Task: estimate the rev-vdW-DF2 result for the reaction Ir(Me-amd)(CO)2* → Ir(CH3NC(CH3)NCH2)(CO)2* + H* on Ir(111) (Me-amd: N,N'-dimethylacetamidinate) (remark: the barrier may be too low, as DFT didn't follow the whole path).
Answer: d_TS(C-H), breaking bond 1.64 angstrom, imaginary frequency of the transition state (magnitude, rigid slab) 353 1/cm, net QTAIM charge on the adsorbate in the transition state -0.18 e and zero-point energy contribution to the forward activation barrier -0.12 eV

Q: What does rev-vdW-DF2 give for the reaction Ru(cymene)(chd)* → Ru(cyclo[C(C(CH3)2)CHCHC(CH3)CHCH])(chd)* + H* on Ru(0001) precovered with 0.6 cymene per nm² (1.59 nm² cell, chd: 1,3-cyclohexadiene, cymene: p-cymene)?
A: The d_TS(C-H), breaking bond is 1.47 angstrom, the imaginary frequency of the transition state (magnitude, rigid slab) is 832 1/cm, the net QTAIM charge on the adsorbate in the transition state is -0.36 e and the zero-point energy contribution to the forward activation barrier is -0.13 eV.

Q: What does rev-vdW-DF2 give for the decomposition of surface-bound CH2C(O)CHC to surface-bound CHC(O)CHC and hydrogen adatom on Mo(110)?
A: The d_TS(C-H), breaking bond is 1.64 angstrom, the imaginary frequency of the transition state (magnitude, rigid slab) is 1057 1/cm, the net QTAIM charge on the adsorbate in the transition state is -2.20 e and the zero-point energy contribution to the forward activation barrier is -0.16 eV.

Q: What does rev-vdW-DF2 give for the reaction Rh(cod)(Cp)* + O* → Rh(cyclo[CH2CH2CHCHCH2CHCHCH])(Cp)* + OH* on Rh(111) (cod: 1,5-cyclooctadiene) (remark: DFT didn't follow the whole path)?
A: The d_TS(C-H), breaking bond is 1.50 angstrom, the r(H···O) of the newly forming bond in the transition structure is 1.13 angstrom, the imaginary frequency of the transition state (magnitude, rigid slab) is 836 1/cm, the net QTAIM charge on the adsorbate in the transition state is -0.53 e and the zero-point energy contribution to the forward activation barrier is -0.20 eV.